r2SCAN, for the best-conducting or the mean polarisation predicts that Mg2PdZn [Fm-3m] has an energy of the lowest plasmon for the best-conducting or the mean polarisation of 11.85 eV.
PBEsol, for the best-conducting or the mean polarisation predicts that KIrB [P4/nmm, No. 129] (wavelength: 633, thickness: 10) (remark: above a zero of ε1 at 1.22 eV that is too damped to count) has an energy of the lowest plasmon for the best-conducting or the mean polarisation of 8.00 eV.
r2SCAN, for the best-conducting or the mean polarisation predicts that BiSb2Te [R-3m, No. 166] has an energy of the lowest plasmon for the best-conducting or the mean polarisation of 5.34 eV.
r2SCAN, for the best-conducting or the mean polarisation gives CaLuC4 [C2/m, No. 12] an energy of the lowest plasmon for the best-conducting or the mean polarisation of 2.53 eV.
r2SCAN, for the best-conducting or the mean polarisation gives SrRu2P2 [I4/mmm, No. 139] (wavelength: 633, thickness: 10) an energy of the lowest plasmon for the best-conducting or the mean polarisation of 17.98 eV.
r2SCAN+rVV10, for the best-conducting or the mean polarisation predicts that AcSbO [P4/nmm, No. 129] (remark: above a zero of ε1 at 3.65 eV that is too damped to count) has an energy of the lowest plasmon for the best-conducting or the mean polarisation of 11.18 eV.
r2SCAN+rVV10, for the best-conducting or the mean polarisation gives Li5Ir2PdPt2 [P-6m2, No. 187] (wavelength: 633, thickness: 10) an energy of the lowest plasmon for the best-conducting or the mean polarisation of 11.58 eV.
r2SCAN, for the best-conducting or the mean polarisation predicts that CaMo6S8 [R-3, No. 148] (remark: above a zero of ε1 at 0.69 eV that is too damped to count) has an energy of the lowest plasmon for the best-conducting or the mean polarisation of 21.27 eV.
r2SCAN, for the best-conducting or the mean polarisation predicts that Pt3CuAs8 [R-3, No. 148] has an energy of the lowest plasmon for the best-conducting or the mean polarisation of 20.70 eV.
r2SCAN, for the best-conducting or the mean polarisation predicts that Sr6PdCd2 [P-62m, No. 189] has an energy of the lowest plasmon for the best-conducting or the mean polarisation of 8.48 eV.
r2SCAN, for the best-conducting or the mean polarisation gives MgAgAl [Amm2, No. 38] an energy of the lowest plasmon for the best-conducting or the mean polarisation of 11.73 eV.
PBEsol, for the best-conducting or the mean polarisation predicts that Zr6MoSb2 [P-62m, No. 189] (wavelength: 633, thickness: 10) (remark: above a zero of ε1 at 0.50 eV that is too damped to count) has an energy of the lowest plasmon for the best-conducting or the mean polarisation of 17.16 eV.
r2SCAN+rVV10, for the best-conducting or the mean polarisation gives BaIrIn2 [Cmcm, No. 63] an energy of the lowest plasmon for the best-conducting or the mean polarisation of 11.12 eV.
r2SCAN, for the best-conducting or the mean polarisation gives Rb6SeI [Amm2, No. 38] (wavelength: 633, thickness: 10) an energy of the lowest plasmon for the best-conducting or the mean polarisation of 1.70 eV.
r2SCAN, for the best-conducting or the mean polarisation predicts that Ni3Al2Si4 [P-3m1] (remark: above a zero of ε1 at 1.74 eV that is too damped to count) has an energy of the lowest plasmon for the best-conducting or the mean polarisation of 19.45 eV.
r2SCAN, for the best-conducting or the mean polarisation predicts that CaIr2Ge2 [I4/mmm] has an energy of the lowest plasmon for the best-conducting or the mean polarisation of 16.04 eV.
r2SCAN+rVV10, for the best-conducting or the mean polarisation predicts that Ba2MgGe2 [P4/mbm, No. 127] (remark: above a zero of ε1 at 0.62 eV that is too damped to count) has an energy of the lowest plasmon for the best-conducting or the mean polarisation of 9.56 eV.
PBEsol, for the best-conducting or the mean polarisation predicts that HfRe [Pm-3m, No. 221] (wavelength: 800, thickness: 10) has an energy of the lowest plasmon for the best-conducting or the mean polarisation of 15.23 eV.
r2SCAN, for the best-conducting or the mean polarisation predicts that PtCdSb [F-43m, No. 216] has an energy of the lowest plasmon for the best-conducting or the mean polarisation of 12.42 eV.
r2SCAN, for the best-conducting or the mean polarisation gives BaNb3O7 [I-4m2, No. 119] an energy of the lowest plasmon for the best-conducting or the mean polarisation of 2.37 eV.
r2SCAN+rVV10, for the best-conducting or the mean polarisation gives BaSbF [P4/nmm, No. 129] (remark: above a zero of ε1 at 3.57 eV that is too damped to count) an energy of the lowest plasmon for the best-conducting or the mean polarisation of 8.56 eV.
r2SCAN+D4, for the best-conducting or the mean polarisation gives TiMoS [P4/nmm] an energy of the lowest plasmon for the best-conducting or the mean polarisation of 22.27 eV.
r2SCAN, for the best-conducting or the mean polarisation predicts that PaRu3C [Pm-3m] has an energy of the lowest plasmon for the best-conducting or the mean polarisation of 12.81 eV.
r2SCAN+rVV10, for the best-conducting or the mean polarisation gives KTa2S4 [P2/m, No. 10] an energy of the lowest plasmon for the best-conducting or the mean polarisation of 2.52 eV.
r2SCAN+rVV10, for the best-conducting or the mean polarisation predicts that TlPbTe2Cl2 [Cmcm] has an energy of the lowest plasmon for the best-conducting or the mean polarisation of 2.34 eV.
r2SCAN+rVV10, for the best-conducting or the mean polarisation gives YCuSb2 [P4/nmm, No. 129] an energy of the lowest plasmon for the best-conducting or the mean polarisation of 15.43 eV.
PBE, for the best-conducting or the mean polarisation gives Sn3Sb2Te3 [P4/mmm, No. 123] (wavelength: 633, thickness: 10) an energy of the lowest plasmon for the best-conducting or the mean polarisation of 5.26 eV.
r2SCAN+rVV10, for the best-conducting or the mean polarisation predicts that BaPt2Al2 [P4/nmm, No. 129] (remark: above a zero of ε1 at 3.12 eV that is too damped to count) has an energy of the lowest plasmon for the best-conducting or the mean polarisation of 12.26 eV.
PBEsol, for the best-conducting or the mean polarisation predicts that B2 PdAl [Pm-3m, No. 221] (wavelength: 633, thickness: 10) has an energy of the lowest plasmon for the best-conducting or the mean polarisation of 2.21 eV.
r2SCAN+rVV10, for the best-conducting or the mean polarisation predicts that LiCa2CuSb4 [P-4m2, No. 115] has an energy of the lowest plasmon for the best-conducting or the mean polarisation of 2.72 eV.
r2SCAN, for the best-conducting or the mean polarisation predicts that B2 NiGa [Pm-3m] (remark: above a zero of ε1 at 1.81 eV that is too damped to count) has an energy of the lowest plasmon for the best-conducting or the mean polarisation of 17.96 eV.
r2SCAN+rVV10, for the best-conducting or the mean polarisation gives Zr2InC MAX phase an energy of the lowest plasmon for the best-conducting or the mean polarisation of 15.63 eV.